Calculated properties

r²SCAN on r²SCAN+rVV10 geometries predicts that a free-standing (-111) film of 6 cation layers cut from monoclinic (P21/c) Hf0.5Zr0.5O2 (Hf and Zr in alternate planes, 2×1 cell, bare, doped with 2 Y for Hf and 1 O vacancy per 88 Å² cell, dopants in the second cation layer) (remark: not checked against measurements; includes a move of the O vacancy to the surface) has a ΔE<sub>sol</sub> (host + bixbyite Y<sub>2</sub>O<sub>3</sub> → doped host + monoclinic HfO<sub>2</sub>) of 0.483 eV per Y and a doping-induced change in the vacuum level difference (dopant-side surface minus opposite surface) of -0.32 eV.

GGA-PBEsol gives C on Si's site in WSi2 [I4/mmm] (remark: not checked against measurements) a ΔE<sub>f</sub> relative to the most stable C site (Si-rich limit set by E<sub>f</sub> = 0 for a native defect) of 1.95 eV.

HSE06-D3(BJ)//r²SCAN+rVV10 gives the ligand transfer F* + Al(CH3)3 → CH3* + AlF(CH3)2, which hands CH3 to a top Al atom (originally bonded to 2 O and 2 F; already with 1 CH3 in place of as many F) on fluorinated α-Al2O3(0001), with 10.2 F per nm² (1.37 nm² cell) (remark: not checked against measurements; the starting surface has a lower form) an adsorption energy of the unreacted molecule (negative = exothermic) of -1.39 eV.

ωB97X-D3(BJ) predicts that the product complex of the gas-phase reaction Hf(CH3O)(MeCp)2(CH3) + HOSiH2OSiH2OH → Hf(OSiH2OSiH2OH)(CH3O)(MeCp)(CH3) + MeCpH (singlet; path: direct proton transfer from the second OH; second reactant: a molecular model of a pair of neighbouring silanols; surface modeled: silica; MeCpH: 1-methylcyclopentadiene) has a hafnium–oxygen distance for the bond that the reaction forms of 2.01 angstrom, a Mayer bond order of the Hf–O bond formed in the reaction of 0.85, a hydrogen–carbon distance for the bond that the reaction forms of 1.10 angstrom, a Mayer bond order of the H–C bond formed in the reaction of 0.90, a hydrogen–oxygen distance for the bond that the reaction forms of 0.98 angstrom and a Mayer bond order of the H–O bond formed in the reaction of 0.84.

r²SCAN+rVV10 gives the etch step (*N)2Si(OH)2 + H2O(g) + H2O(g) → (*N)Si(OH)3 + *NH + H2O(g) (H2O breaking the Si-N back bond, with a second H2O as the proton's relay; once the site has reacted with 1 H2O; the site also has a dative bond to *NH2) on β-Si3N4(0001) with 6.0 NH2 and 6.0 NH per nm² (1.50 nm² cell) (remark: not checked against measurements; a better way to the gas may need less; includes the relief of any strain from the step before; other bonds change too) an energy required to desorb the volatile reaction product of 0.79 eV.

r²SCAN+rVV10 gives the reaction Si-O + NH3 → Si-NH2 + H-O of one molecule with one Si-O bond in BSG (Si<sub>30</sub>B<sub>8</sub>O<sub>72</sub>, B:Si = 4:15) (pre-reaction complex at a representative 1.61 Å Si–O bond, attacked Si coordinated by 4 O, leaving O by 2 Si at 144° to that bond) (remark: the glass is a bond-switching model) a Si–O distance (attacked atom to leaving atom) of 1.61 angstrom, an interatomic distance from the attacked Si center to the N of the reacting molecule of 3.27 angstrom, a distance d(N–H) between the molecule's N and the H being transferred of 1.02 angstrom and an interatomic distance between the departing O and the migrating H of 3.29 angstrom.

r²SCAN with half a core hole gives an O atom (neighbours Ga at 1.90 Å (which has 4 O), Zn at 2.02 Å (4 O), In at 2.10 Å (5 O), Zn at 2.41 Å (5 O); 2.47 Å from the defect) at an O vacancy (charge 0; the missing O was bonded to 1 In, 1 Ga and 2 Zn; nearest metals Zn at 1.6 Å, Zn at 1.7 Å, In at 2.2 Å, Ga at 2.4 Å and Zn at 2.8 Å) in In-Ga-Zn oxide (amorphous, 1:3:6 metal atomic ratio) (1 eV broadening, energies calibrated against the measured ZnO peak) (remark: not checked against measurements; a learned potential made the glass) a peak absorption cross section at the oxygen K edge (1st peak out of 2) of 0.94 Mb and a maximum cross-section σ<sub>max</sub> of O K-edge absorption peak 2 of 2 of 0.90 Mb.

ωB97M-V//ωB97X-D3(BJ) gives the gas-phase reaction Hf(N(CH3)2)3Cp + HOSiH2OSiH2OH → Hf(OSiH2OSiH2OH)(N(CH3)2)2Cp + HN(CH3)2 (path: direct proton transfer from the second OH; second reactant: a molecular model of a pair of neighbouring silanols; surface modeled: silica) (remark: not checked against measurements) an enthalpy of the singlet transition state relative to the separated reactants at 298 K of -54.3 kJ mol⁻¹.

HISS gives Si on Ga's site with added H near the interface of Al2SiO5 on GaN(0001) (3.5 Å into the GaN from interface 1, the Ga face, (0001), of GaN against Al2SiO5) (remark: one site in one model; not checked against measurements) a binding energy with respect to free atomic hydrogen for a Fermi level at the GaN conduction-band edge (positive means favourable) of 1.45 eV.

r²SCAN+rVV10 predicts that layered hexagonal (held flat) AlN with As on 2.08% of the anion sites (stress-free, Al48N47As cell) has an average QTAIM atomic charge of Al of 2.52 e, an average QTAIM atomic charge of N of -2.53 e and an average QTAIM atomic charge of As of -2.38 e.

optB86b-vdW gives a bilayer of α-In2Se3-type Ga2Te3 (fourfold side down) on α-In2Se3-type Ga2Te3 (fourfold side up) sliding from AcBbA BaAcB to AcBbA CbBaC stacking (stacking listed bottom to top, anions in uppercase) (remark: not checked against measurements; a layer's own planes slip at some shifts, so it may keep its form only by symmetry) a lattice constant (fixed at the monolayer value) of 4.109 angstrom.

TASK predicts that missing O atom near the interface of amorphous Al<sub>2</sub>O<sub>3</sub> with amorphous SiO<sub>2</sub> (in the amorphous Al<sub>2</sub>O<sub>3</sub>, 0.5 Å away from interface 2) (remark: one site in one model; a metastable level in HSE06; includes a wider rearrangement of the stack; a lower structure may be missing; the same calculation in HSE06 missed its lab check) has a Fermi level above the amorphous Al<sub>2</sub>O<sub>3</sub> VBM at which charge states +2 and +1 have equal formation energy of 3.82 eV.

r²SCAN gives the 12 In atoms in In-Ga-Zn oxide (amorphous, 1:4:1 metal atomic ratio) (pristine, quenched model 6) (remark: such values missed their lab check, which had only other elements; a learned potential made the glass) a mean absolute ¹¹⁵In quadrupolar coupling constant C_Q over all sites of 178 MHz, an average magnitude of C_Q(¹¹⁵In) for the 6 In atoms bonded to 5 O of 188 MHz and an average magnitude of C_Q(¹¹⁵In) for the 4 In atoms bonded to 6 O of 162 MHz.

harmonic transition-state theory on rev-vdW-DF2 gives conversion of the ring species cyclo[C(CF<sub>3</sub>)CHC(CF<sub>3</sub>)OSiHO]* to cyclo[C(CF<sub>3</sub>)CHC(CF<sub>3</sub>)OSiO]* with release of H* onto Ir(111) (remark: this method missed its lab check on barriers; the saddle is mainly another motion than the bond's breaking) a log10 of the forward rate constant in s⁻¹ at 200 °C of 5.4, a log10 of the forward rate constant in s⁻¹ at 300 °C of 6.8, a log10 of the forward rate constant in s⁻¹ at 400 °C of 7.8 and a log10(k<sub>rev</sub>/s⁻¹) at 300 °C, per site at unit coverages of 7.6.

TASK on r²SCAN geometries gives Zn<sub>2</sub>SnO<sub>4</sub> (P<sub>4122</sub>) with 12.5% Mo substitution for Zn (3.1×10²¹ cm⁻³) (periodically repeated neutral dopants, site with 6 O neighbors, r2SCAN lattice constants of the pristine host, no SOC) (remark: not checked against measurements; one dopant per cell can't show mixed charge states) a free electrons per dopant of 1.

r²SCAN ΔSCF on r²SCAN+rVV10 geometries predicts that an O atom (in C2H7NOSb; bonded to H and Sb; accepting an H bond from O) of the adsorbed product of the step O-Sb(NMe2)2* + H2O → O-Sb(NMe2)(OH)* + HNMe2 (earlier: Sb(NMe2)3 binds at O-H and loses NMe2 as HNMe2) on (101) surface of α-cristobalite SiO<sub>2</sub> with a single-silanol density of 4.9 nm⁻² (coverage = 0.61/nm2) (remark: its lab check passed, but had no case like this; the product may have lower forms; less sure, as electrons probably drifted into a level that the hole pulls down) has an O 1s binding energy (referenced to the vacuum level of the adsorbate-free surface, calibrated to one measured line) of 538.16 eV, an oxygen 1s core-electron binding energy shift (ΔCEBE) from the same level in the substrate of 0.18 eV and an O 1s final-state shift vs. the substrate line of -0.31 eV.

r²SCAN+rVV10//rev-vdW-DF2 gives the reaction HfI4(g) + 4 SiH3Cl(g) → HfSi2(s) + 2 SiCl2(g) + 6 H2(g) + 4 I(g) (remark: this method missed its lab check, putting depositions too far uphill) a reaction energy (electronic) of 10.88 eV, a reaction free energy at 200 °C with each gas at 1 bar of 7.04 eV, a reaction free energy at 300 °C with each gas at 1 bar of 6.30 eV and a reaction free energy at 400 °C with each gas at 1 bar of 5.55 eV.

HSE predicts that Ca on Y's site next to N on O's site in cubic Y2O3 [Ia-3] (charge +1, spin 1/2, on the Y site with 6 O at a mean 2.28 Å, about C1 symmetry, nucleus: Y with 6 O at 2.18 to 2.52 Å, 3.36 Å from the atom with the most spin) (remark: the isotropic part lacks core polarization) has a ⁸⁹Y hyperfine A-tensor eigenvalue of smallest magnitude of -4.59 MHz, an yttrium-89 principal hyperfine coupling of intermediate magnitude of -4.64 MHz and a ⁸⁹Y principal hyperfine coupling constant (largest in magnitude) of -7.25 MHz.

r²SCAN predicts that a pair made of a C dopant on an As site and an O dopant on an As site (C<sub>As</sub>–O<sub>As</sub>) in zinc-blende AlAs [F-43m, no. 216] (charge 0, Cs symmetry, local vibrational mode: the 12th highest of 12 found about its light atoms, in a phonon gap) (remark: further local modes may be missing) has a fractional contribution of a nearby arsenic atom to the kinetic energy of the mode (3rd highest of 4 such contributions) of 0.03 and a mode kinetic energy fraction on the 4th-largest contributor of 4 nearby As atoms of 0.02.

PBEsol on r²SCAN geometries gives an additional calcium atom in the amorphous Zr<sub>2</sub>Al<sub>2</sub>O<sub>7</sub> matrix (charge state +2, E<sub>F</sub> at midgap, averaged over the lowest-energy site of each cell) (remark: not checked against measurements; a learned potential made the glass) a dissolution energy relative to bulk Ca of -3.98 eV and an insertion energy relative to an isolated Ca atom of -6.08 eV.

r²SCAN gives cleavage fracture on (111) planes in cubic AlP [F-43m, no. 216] (complementary Al- and P-terminated surfaces, initial interplanar distance 2.37 Å at the cleavage plane) (remark: on a k-mesh that may miss the band edges) a computed band-gap energy at an unrelaxed cleavage opening of 1.05 Å of 0.76 eV, a computed band-gap energy at an unrelaxed cleavage opening of 1.4 Å of 0.38 eV, a computed band-gap energy at an unrelaxed cleavage opening of 1.9 Å of 0.20 eV, a computed band-gap energy at an unrelaxed cleavage opening of 2.6 Å of 0.18 eV and a computed band-gap energy at an unrelaxed cleavage opening of 3.6 Å of 0.06 eV.

r²SCAN gives tetragonal Ru<sub>2</sub>Al<sub>3</sub> [I4/mmm, no. 139] (Os<sub>2</sub>Al<sub>3</sub>-type, (010)[100] shear, other stress components relaxed) a G (small strain) of 138 GPa.

HSE06-D3(BJ)//r²SCAN+rVV10 predicts that the etch step *In + *OH + HF(g) + HF(g) → *In-F + HF(g) + H2O(g) (HF turning OH into H2O, with a second HF as the proton's relay) on hydroxylated bixbyite In2O3(111), with 3.4 bridging OH per nm² (1.78 nm² cell) (remark: not checked against measurements; a barrierless path may exist; a higher saddle may lie on the way; includes a rearrangement after desorption; the saddle covers only a later part of the step; the saddle may be that of another motion) has an overall energy barrier (largest increase from any state to a subsequent one, including desorption) of 1.90 eV.

r²SCAN gives Zn diffusion along the coincidence interface of Cu(001) with TiN(001) (13:9 heterointerface supercell, azimuthal angle 33.7°, misfit strain of 1.5% and 1.5% accommodated in TiN) (remark: this method missed its lab check; an idealized interface) a Q = E<sub>f</sub> + E<sub>m</sub> along [110] (E<sub>f</sub> = 0 if no defect must form) of 0.98 eV, a Q = E<sub>f</sub> + E<sub>m</sub> along [-110] (E<sub>f</sub> = 0 if no defect must form) of 0.98 eV, a change in diffusion activation energy from bulk to boundary (direction of lowest activation energy) of -0.93 eV and an effective boundary activation energy with segregation, Q<sub>gb</sub> + E<sub>seg</sub>, minus the bulk activation energy (lowest-Q direction) of -1.07 eV.

RPBE predicts that a lone Os adatom on Ti-terminated TiN(111) with nothing else adsorbed (remark: the same calculation in r2SCAN+rVV10 missed its lab check on metal adatoms; the program warned about an electronic state; the slab's magnetism may be an artefact) has an adatom adsorption energy, E<sub>ads</sub> = E(slab+atom) − E(slab) − E(atom) of -7.063 eV.

r²SCAN with half a core hole gives an O atom (neighbours Ga at 1.84 Å (which has 4 O), Ga at 1.88 Å (4 O), In at 2.09 Å (6 O)) in amorphous InGaZnO<sub>4</sub> generated with a cooling rate of 3 K/ps (defect-free, melt-quenched sample 7, broadened by 1 eV, energy scale aligned to the experimental peak of ZnO) (remark: such values missed their lab check; a learned potential made the glass) an onset energy of the oxygen K-edge NEXAFS spectrum at the 0.25 Mb level of 532.86 eV, a center of mass of the O K-edge XAS spectrum between 528 and 548 eV of 539.14 eV, a photon energy of the 1st of 3 absorption maxima at the oxygen K edge of 536.0 eV, an E<sub>peak</sub> (O K-edge XAS, 2nd of 3 peaks) of 544.4 eV and an O K-edge XANES peak position (peak 3 of 3) of 546.8 eV.

r²SCAN predicts that an O atom (bonded to 3 Ga at 1.83 to 1.95 Å) (the highest in coupling of 3 such) in amorphous oxide of Ga and Zn in the atomic ratio 5:1 (pristine, quenched model 4) (remark: such values missed their lab check; a learned potential made the glass) has a nuclear quadrupole coupling constant C_Q of ¹⁷O of 5.41 MHz and an EFG asymmetry parameter η of 0.45.

r²SCAN gives an O atom (bonded to 3 In and 1 Zn; 2.81 Å from the defect) at an O vacancy (charge 0; the missing O was bonded to 2 In, 1 Ga and 1 Zn; nearest metals Zn at 1.7 Å, Ga at 2.0 Å, In at 2.4 Å, In at 2.6 Å and Ga at 3.2 Å) in In-Ga-Zn oxide (amorphous, 4:1:1 metal atomic ratio) (remark: such values missed their lab check; a learned potential made the glass) a nuclear quadrupole coupling constant C_Q of ¹⁷O of 4.72 MHz and an EFG asymmetry parameter η of 0.41.

HSE06+D3(BJ) + transition-state theory with a kT/h prefactor gives a regular aluminum–oxygen bond near the interface of amorphous Al<sub>2</sub>O<sub>3</sub> on monolayer MoS<sub>2</sub> (2.1 Å into the amorphous Al2O3 from interface 1, total charge 0, reaction: among the atoms of Al-O + HF, a step that breaks Al-O, Al-O, Al-O and O-H and forms Al-O, Al-O and O-H) (remark: one path at one site in one model; a more direct path may be much lower; may include a change elsewhere in the stack; not checked against measurements) a log10 of the ZPE-corrected forward rate constant in s⁻¹ at 125 °C of 7.3, a log10 of the ZPE-corrected forward rate constant in s⁻¹ at 400 °C of 9.8, a log10 k<sub>r</sub> (s⁻¹, ZPE-corrected, T = 125 °C) of 2.8 and a log10 k<sub>r</sub> (s⁻¹, ZPE-corrected, T = 400 °C) of 7.2.

ωB97M-V/C-PCM//B3LYP-D4 predicts that the aqueous cleavage of the Si-Si bond of SiH2(SiH3)-SiH3 (a cluster model of silicon) by HF2⁻ (6 further explicit waters, etchant at 1 mol/L, associative path) (remark: this method missed its lab check; rough, as its top isn't a saddle) has a Gibbs free energy barrier at 25 °C (largest rise from the reactants or any preceding minimum) of 112.4 kJ mol⁻¹ and a common logarithm of the transition-state theory (TST) rate per bond per second in 1 molar etchant at 25 °C of -6.9.

optB88-vdW//rev-vdW-DF2 predicts that the reaction TaCp(NH)(CO)2* → TaCp(CO)2* + NH* on N-terminated ε-TaN(10-11) (remark: the same calculation in rev-vdW-DF2 missed its lab check; the barrier may be far too high, as the path may not begin at the reactant's lowest pose; only an estimate, as no saddle converged) has a forward barrier E<sub>a</sub>,fwd, referenced to the adsorbed reactant of 0.72 eV.

DD-PBE0 on HSE06 geometries predicts that a pair made of a Sc dopant on a Mg site and a H interstitial (Sc<sub>Mg</sub>–H<sub>i</sub>) in rock-salt MgO (charge +1, spin 1/2, about C3v symmetry, nucleus: O with 1 H at 1.74 Å and 6 Mg at 2.09 to 2.19 Å, 1.74 Å from the atom with the most spin) (remark: this charge is never the stable one) has a ¹⁷O Fermi contact term of -114 MHz, a ¹⁷O anisotropic HFCC A<sub>aniso</sub> (A∥ = A<sub>iso</sub> + 2A_aniso) of -28.0 MHz, a ¹⁷O quadrupolar coupling constant C<sub>Q</sub> of -1.71 MHz and a local spin population from Voronoi analysis of 0.168 electrons.